HISS predicts that the W(i) defect in monoclinic hafnium(IV) oxide (space group P21/c) (M_tot = 1 μ_B at q = +3, M_tot = 0 μ_B at q = +2) (remark: such barriers missed their lab check, and real ones can be far lower) has a classical thermal barrier for electron capture from the 1D configuration-coordinate model, starting charge state +3 of 1.08 eV and an Eb (Marcus), electron capture, q = +3 of 0.90 eV.

r²SCAN gives an additional nickel atom in the amorphous AlN matrix (charge state q = -1, electron chemical potential at midgap, average over the cells' most stable sites) (remark: not checked against measurements; a learned potential made the glass; charge or spin leaves the guest in some cells) a dissolution energy relative to bulk Ni of 2.02 eV and a solution energy relative to an isolated Ni atom of -2.57 eV.

LAK on r2SCAN geometries gives an O atom (bonded to 3 Ga; 2.85 Å from the defect) at an O vacancy with one H 2.8 Å away (charge -1; as H on metal; the missing O was bonded to 3 Ga; the metals nearest to the vacant site are Ga at 1.5 Å, Ga at 1.7 Å, Ga at 2.2 Å, Ga at 3.2 Å and Ga at 3.3 Å) in a-InGaO (In:Ga = 1:5) (remark: such values missed their lab check; a learned potential made the glass; metals trap two of the electrons, and in HSE06 such forms are almost never as stable as charge +1) a C_Q(¹⁷O) of 2.98 MHz.

LAK on r2SCAN geometries predicts that an O atom (bonded to 2 Ga and 1 Zn; 3.10 Å from the defect) at an O vacancy with one H 3.9 Å away (charge -1; as H on metal; the missing O was bonded to 2 Ga and 2 Zn; the metals nearest to the vacant site are Ga at 1.4 Å, Ga at 1.7 Å, Ga at 2.1 Å, Ga at 3.0 Å and Ga at 3.6 Å) in a-GaZnO (Ga:Zn = 5:1) (remark: such values missed their lab check; a learned potential made the glass; metals trap two of the electrons) has a C_Q(¹⁷O) of 5.64 MHz.

ωB97M-V//r2SCAN+rVV10 gives the etch step (*O)2Si(OH)2 + HCl(g) + H2O(g) → (*O)2SiCl(OH) + H2O(g) + H2O(g) (HCl replacing OH, with H2O as the proton's relay) on hydroxylated low-quartz SiO2(0001) with 9.7 geminal Si-OH per nm² (surface unit cell of 1.44 nm²) (remark: r2SCAN+rVV10 missed its lab check on barriers; a higher saddle may lie on the way; the saddle covers only a later part of the step; the saddle covers only part of the step) an activation energy of the reverse reaction, measured from the adsorbed products of 0.51 eV.

GGA-PBEsol gives N diffusion along the Σ5 (310)[001] symmetric tilt grain boundary in fcc Rh (remark: the same calculation in r2SCAN missed its lab check) a segregation energy relative to the most stable site in bulk Rh (negative = favourable) of -1.31 eV.

HSE predicts that the v(O)–Sr(Hf) center in ordered Hf0.5Zr0.5O2 (space group Pc) (polar orthorhombic phase, Hf and Zr in alternate (001) planes, charge +1, spin 1/2, on the O site with 2 Hf and 1 Zr at a mean 2.11 Å, about C1 symmetry, nucleus: O with 1 Hf at 2.11 Å, 2 Zr at 2.17 to 2.18 Å and 1 Sr at 2.72 Å, 2.67 Å from the atom with the most spin) (remark: this charge is never the stable one; the sign means little, as η is near 1) has a nuclear quadrupole coupling constant of ¹⁷O of -1.64 MHz and an asymmetry of the EFG tensor of 0.92.

ωB97M-V on a saddle from the learned potential OrbMol-v2 gives the gas-phase oxidative addition of HI to MoBr4 to form MoHBr4I (remark: not checked against measurements; DFT didn't confirm this saddle) an Eel(TS) − ΣE_el(isolated reactants) for the singlet path of 131.8 kJ mol⁻¹ and a transition-state electronic energy relative to the separated reactants, triplet path of 148.5 kJ mol⁻¹.

PBEsol on HSE06 geometries predicts that the Rh(C) defect in cubic diamond (carbon) (charge 0, spin 1/2, about C3v symmetry, nucleus: C with 4 C at 1.52 to 1.54 Å, 3.65 Å from the atom with the most spin, mean of 3 alike) has an isotropic ¹³C hyperfine coupling constant of 8.00 MHz, an axial component b of the carbon-13 hyperfine tensor (A∥ = a + 2b) of 1.11 MHz and a spin-up minus spin-down electron count in the atom's Voronoi cell of 0.008 electrons.

r²SCAN gives a Zn atom (bonded to 4 O; 2.96 Å from the defect) at an O vacancy (charge +2; the missing O was bonded to 2 Ga and 1 Zn; nearest metals Zn at 2.3 Å, Ga at 2.9 Å, Ga at 2.9 Å, Zn at 3.0 Å and Zn at 3.2 Å) in a-GaZnO (Ga:Zn = 1:5) (remark: such values missed their lab check; a learned potential made the glass; includes a lasting rearrangement of the glass) a ⁶⁷Zn quadrupole coupling constant (C_Q) of 49.1 MHz and an asymmetry ηQ of the quadrupole coupling tensor of 0.14.

r2SCAN-D4//ωB97X-D3(BJ) predicts that the protolytic elimination of HF from NbH2F3 + H2 to form NbH3F2 in the gas phase (remark: the same calculation in ωB97M-V missed its lab check on activation energies; the saddle lies below the separated products) has a H(TS) − H(separated reactants) at 298 K on the singlet (S = 0) surface of 117.5 kJ mol⁻¹.

r2SCAN on HSE06 geometries predicts that the Pt(Al) defect in 2H-aluminium nitride (charge +1, spin 1, about C3v symmetry, nucleus: N with 3 Al at 1.88 to 1.91 Å and 1 Pt at 2.05 Å, 2.05 Å from the atom with the most spin, mean of 3 alike) has a ¹⁴N quadrupole coupling constant e²qQ/h of 3.08 MHz and a spin-up minus spin-down electron count in the atom's Voronoi cell of 0.281 electrons.

G0W0@ωB97X-D3(BJ)//ωB97X-D3(BJ) predicts that gaseous Sn(OH)(acac) (name: (acetylacetonato)(hydroxo)tin) (remark: not checked against measurements) has a binding energy of occupied level 8 counted down from the HOMO, degenerate levels counted once of 13.6 eV, a binding energy of occupied level 9 counted down from the HOMO, degenerate levels counted once of 14.0 eV, a binding energy of occupied level 10 counted down from the HOMO, degenerate levels counted once of 14.6 eV, a binding energy of occupied level 11 counted down from the HOMO, degenerate levels counted once of 14.7 eV, a binding energy of occupied level 12 counted down from the HOMO, degenerate levels counted once of 15.0 eV and a binding energy of occupied level 13 counted down from the HOMO, degenerate levels counted once of 15.3 eV.

r²SCAN predicts that P replacing Ni at the coincidence interface joining the Si-terminated (111) face of NiSi2 to the N-terminated (111) face of TiN (on the most loosely packed Ni site, 0.88 nm²/solute, 7:12 matched surface cells, rotated 10.9°, TiN strained by -2.8%/-2.8%) (remark: not checked against measurements; an idealized interface, with no sites tried inside the TiN) has an impurity segregation energy with respect to a substitutional lattice site in bulk NiSi2 (negative if bound) of -2.57 eV.

HSE06-D3(BJ)//r2SCAN+rVV10 gives the reaction AlH* + F* + SiH4(g) → AlH2* + SiH3F(g) at a top Al atom (originally bonded to 6 F) on α-AlF3(01-12) at its sixfold site (1.92 nm² cell) (remark: not checked against measurements) a ligand-uptake reaction energy of 1.08 eV.

r2SCAN+rVV10 predicts that the reaction Si-CH3 + HBr → Si-Br + CH4 of one molecule with one Si-CH3 bond in organosilicate glass (SiCOH) with one methyl group to three Si (modelled as Si30C10O55H30) (mean over 3 typical bonds) (remark: this method missed its lab check on reaction energies; the glass is a bond-switching model) has an energy of reaction (referenced to the free gas and pristine glass, with the byproduct desorbed to the gas phase, negative when favorable) of -0.92 eV.

r²SCAN predicts that interstitial H in CoSi2 (space group Fm-3m) (another low site, H next to 2 Si and 2 Co, 1.33 Å from the nearest ideal Si site) (remark: not checked against measurements) has an energy relative to the most stable r2SCAN site (H with 1 Co neighbors) excluding zero-point energy of 0.17 eV.

CCSD(T)//ωB97X-D3(BJ) predicts that the gas-phase protolysis MoF5I + HI → MoF4I2 + HF (remark: the same calculation in ωB97M-V missed its lab check on transition metals' reaction enthalpies) has a H(products) − H(reactants) at 298 K of 5.2 kJ mol⁻¹.

r²SCAN predicts that an O atom (bonded to 3 In; 2.97 Å from the defect) at an O vacancy (charge 0; the missing O was bonded to 3 In and 1 Zn; nearest metals Zn at 1.8 Å, In at 1.8 Å, In at 2.5 Å, In at 2.7 Å and Zn at 3.8 Å) in a-InZnO (In:Zn = 2:1) (remark: not checked against measurements; a learned potential made the glass; with the core hole its sign may differ) has an O 1s XPS binding energy shift (initial-state approximation) referenced to the mean of all O sites in the defect-free film of -0.55 eV and a defect-induced initial-state shift in the O 1s binding energy of the same atom of -0.15 eV.

HSE gives the Au(Al) defect in ordered In0.75Al0.25As (space group P-43m) (ordered alloy, chemical potentials referenced to the elemental phases) (remark: a lower state may be missing; not checked against measurements) a ΔEf(q = +1) with the Fermi energy at the VBM of 2.69 eV and a ΔEf(q = 0) with the Fermi energy at the VBM of 2.85 eV.

HSE06 on r2SCAN geometries gives an In atom (bonded to 5 O; to 6 O without the defect; 2.34 Å from the defect) at interstitial H (charge -1; as a hydroxyl; nearest metals In at 2.3 Å, In at 2.6 Å, In at 2.7 Å, In at 2.9 Å and In at 3.0 Å) in In2O3 (amorphous) (remark: such values missed their lab check, which had only other elements; a learned potential made the glass; metals trap two of the electrons, and in HSE06 such forms are almost never as stable as charge +1; includes a lasting rearrangement of the glass; the sign means little, as η is near 1) a ¹¹⁵In NQCC (C_Q) of 163 MHz.

r2SCAN+rVV10//rev-vdW-DF2 gives the dissociation step *COH → *OH + *C on the (110) facet of RuAl terminated by both Al and Ru (remark: the same calculation in rev-vdW-DF2 missed its lab check; the slab's lower magnetic state isn't used) an activation energy from the adsorbed reactant of 0.93 eV.

HSE predicts that substitutional B on the C site with added H near the SiO2/4H-SiC{0001} interface (at a depth of 6.4 Å in 4H-SiC, measured from interface 1 between its Si face (0001) and SiO2) (remark: one site in one model; not checked against measurements) has a passivation reaction energy referenced to H2 molecules, with the Fermi level at midgap of 4H-SiC (negative = exothermic) of 0.53 eV.

HSE gives Cd on Ga's site next to Zn on Ga's site in wurtzite GaN (space group P63mc) (charge 0, spin 1, about C1 symmetry, nucleus: N with 2 Ga at 1.91 to 1.93 Å, 1 Zn at 2.02 Å and 1 Cd at 2.17 Å, with the most spin) an integrated p spin density inside the atomic PAW sphere of 0.393 electrons.

rev-vdW-DF2 gives a 5-layer stack of BN in Ab Bc Ab Ba Cb stacking (sites lettered from the bottom, anions in capitals) (remark: not checked against measurements; this method probably binds layers somewhat too strongly) a binding energy per interface between layers of 21.27 meV/Å².

GGA-PBEsol gives a single Mo adatom on one layer of pseudomorphic Ru on W(110) (remark: the clean slab's structure differs between functionals; the added element's arrangement is assumed) an energy change when the adatom swaps with a surface atom of 0.342 eV.

ωB97M-V//ωB97X-D3(BJ) predicts that gaseous Sn(dmae)2 (name: bis(2-dimethylaminoethoxo)tin) (remark: not checked against measurements) has a VIE of 7.30 eV and an adiabatic ionisation potential (AIP) of 6.87 eV.

PBEsol ΔSCF on r2SCAN+rVV10 geometries gives a Pt atom (bonded to 4 C, and to 2 Ge of the surface) of intact adsorbed Pt(MeCp)Me3 on bare Ge(100), with buckled dimers (p(2×2)) (coverage 0.78 per nm²) (remark: not checked against measurements; partly dissociated, with a bond stretched by over 18%; at best metastable, as a reacted form is lower; less sure for a transition metal in a compound) a core-level Pt 4f7/2 binding-energy shift (relative to Pt bonded to 8 C in gaseous Pt(MeCp)Me3) of -1.35 eV.

PBEsol ΔSCF on r2SCAN+rVV10 geometries predicts that a Mo atom (bonded to 8 C, and to 4 Co of the surface) of intact adsorbed Mo(C6H6)2 on bare Co(0001) (coverage 1.19 per nm²) (remark: its lab check passed, but had no case like this; partly dissociated, with a bond stretched by over 18%; its calibration, in a metal, may not carry over; about the mean of a spin-split line; less sure for a transition metal in a compound) has a Mo 3d5/2 core-level binding energy (CLBE, Fermi-level reference, aligned to one measured peak) of 227.79 eV.

HSE predicts that B on C's site next to a vacancy of Si in 4H-SiC (space group P63mc) (on the hexagonal site of C and the hexagonal site of Si, net spin 0 μB at charge +1 and 1 μB at charge 0) (remark: one charge is never the lowest (negative U); the same atoms are lower as another defect; the spin is unsure; it has rearranged away from the named sites) has a mass-weighted displacement ΔQ between charge states +1 and 0 of 1.66 amu^½ Å and a max. atomic displacement, +1/0 of 0.19 Å.

r²SCAN predicts that an O atom (bonded to 4 In; 2.54 Å from the defect) at an O vacancy (charge 0; the missing O was bonded to 2 In and 2 Ga; nearest metals Ga at 1.8 Å, In at 1.9 Å, Ga at 2.4 Å, In at 2.6 Å and Ga at 3.4 Å) in low-density amorphous structure of InGaZnO4 at 5.53 grams per cubic centimetre (remark: such values missed their lab check; a learned potential made the glass) has a C_Q(¹⁷O) of -1.77 MHz and an asymmetry ηQ of the quadrupole coupling tensor of 0.65.

optB88-vdW//rev-vdW-DF2 gives AlH(CH3)2(ads) on NiAl(110) (Al/Ni-terminated, precovered with Cp at 3.7 × 10¹⁴ cm⁻²) (1.64 nm² surface supercell) (remark: the same calculation in rev-vdW-DF2 missed its lab check on clean surfaces; the layer rearranges into a higher form than its reference, and a lower one may exist) an energy of adsorption (negative = exothermic) of -1.34 eV.